gas-phase dissociative ionization e⁻ + Ru(PMe3) → Ru⁺ + PMe3 + 2 e⁻ by PBE0-D3(BJ)//ωB97X-D3(BJ) (remark: not checked against measurements; an atom's spin-orbit lowering may be too small) -> thermodynamic threshold energy at 0 K 8.78 eV
In-Ga-Zn oxide (amorphous, 5:1:6 metal atomic ratio), O atom (bonded to 2 In and 2 Zn; 3.78 Å from the defect) at an O vacancy (charge 0; the missing O was bonded to 1 In and 3 Zn; nearest metals In at 1.5 Å, Zn at 1.5 Å, Zn at 2.4 Å, Zn at 2.9 Å and In at 3.5 Å) by LAK on r2SCAN geometries (remark: such values missed their lab check; a learned potential made the glass; it may ionize in a larger cell) -> ¹⁷O NMR quadrupolar coupling parameter C_Q -3.41 MHz
B3-type Al0.67Sc0.33N with Lu at 12.5% cation-site occupancy, 0 GPa, Al26Sc16Lu6N48 quasirandom supercell, single configuration by PBEsol (remark: not checked against measurements) -> unit-cell parameter a 4.618 angstrom
gas-phase ion-pair formation e⁻ + AlMe2(OH) → AlMe(OH)⁺ + CH3⁻ + e⁻ by B2GP-PLYP-D3(BJ)//ωB97X-D3(BJ) (remark: not checked against measurements) -> thermodynamic threshold energy at 0 K 10.04 eV
MoO2Br2 (g) + 3 CH3OH (g) = Mo (s) + 3 HCHO (g) + 2 HBr (g) + 2 H2O (g) by CCSD(T) with measured sublimation enthalpies -> enthalpy change of the reaction at 298 K 2.37 eV
isolated system of one neutral beryllium atom and one neutral manganese atom, best candidate found for the electronic ground state by scalar-relativistic r2SCAN -> E(HOMO) at a distance of 1.4 Å -4.79 eV, E(HOMO) at a distance of 1.5 Å -4.36 eV, E(HOMO) at a distance of 1.6 Å -4.05 eV, E(HOMO) at a distance of 1.8 Å -4.18 eV, E(HOMO) at a distance of 2 Å -3.75 eV, E(HOMO) at a distance of 2.2 Å -3.42 eV
fragmentation of gaseous CF3COOH⁺ to CF2C(O)OH⁺ and a neutral F atom, parent molecule: trifluoroacetic acid by ωB97M-V//ωB97X-D3(BJ) (remark: not checked against measurements) -> fragmentation energy at 0 K 2.48 eV
gaseous La(OMe)3, name: trimethoxolanthanum by ωB97M-V without VV10//ωB97X-D3(BJ) (remark: not checked against measurements) -> electronic contribution to the mean static polarizability 14.7 Å^3
InGaZnO4 (IGZO) [#10], N interstitial defect (N_i), cation-ordered cell, M = 0 μB at charge +5, M = 1 μB at charge +4 by DD-r2SCAN (remark: a lower electronic state was found; one charge is never the lowest (negative U); an unsure charge correction; other motions may carry the capture; such barriers missed their lab check, and real ones can be far lower) -> Marcus electron-capture barrier, q = +5 0.37 eV
amorphous In-Ga-Zn oxide (In:Ga:Zn = 2:1:1), Ga atom (neighbours O at 1.86, 1.87, 1.96 and 2.08 Å; H at 1.70 Å; nearest metal In at 3.08 Å; 1.7 Å from the defect) at an O vacancy holding two H (charge +1; as two H on metals; the missing O was bonded to 1 In, 1 Ga and 1 Zn; nearest metals Zn at 1.7 Å, Ga at 2.0 Å, In at 2.3 Å, Ga at 2.8 Å and Zn at 3.6 Å) by r²SCAN (remark: a learned potential made the glass; the structure isn't a minimum in HSE06; this method's Ga and In couplings were 30 to 70% too small in two measured radicals; the isotropic part lacks core polarization; this form is never the stable one in HSE06) -> ⁶⁹Ga isotropic hyperfine coupling constant 207 MHz, smallest-magnitude principal component of the ⁶⁹Ga HFC tensor 182 MHz, principal ⁶⁹Ga hyperfine coupling constant of intermediate magnitude 186 MHz, largest-magnitude ⁶⁹Ga A-tensor principal component 251 MHz
bare (001) surface of monoclinic HfO2, etch step *HfCl + HCl(g) → *HfCl-Cl + H (on 1 O) (HCl splitting its H-Cl bond; once the site has reacted with 1 HCl), surface area of 1.06 nm² per cell by rev-vdW-DF2//r2SCAN+rVV10 (remark: not checked against measurements; the surface is metastable, as it has a lower form) -> adsorption energy of the reactant in the initial state, negative when bound -0.22 eV, ΔE_rxn (separated reactants → product) -0.88 eV
amorphous SiO2 with 4.1 OH per nm², reaction O-H* + AlMe2(OiPr) → O-AlMe(OiPr)* + CH4 (AlMe2(OiPr) = isopropoxodimethylaluminium) at a full inhibitor layer of acetic acid (bound by AcOH + OH* → C2H3O2* + H2O; 3.4 per nm²), less one molecule per cell,, 1.45 nm² cell by optB88-vdW//r2SCAN+rVV10 (remark: not checked against measurements; one patch of a glass that a learned potential made; the slab has a lower form) -> transition-state energy relative to the separated reactants -0.74 eV, activation energy E_a referenced to the adsorbed state 0.72 eV, shift of the transition-state energy by the inhibitor, inhibited less uninhibited surface, each at its best site 0.40 eV, final-state energy with products adsorbed, relative to reactants at infinite separation -2.55 eV, overall energy change of reaction from isolated reactants to isolated products -2.67 eV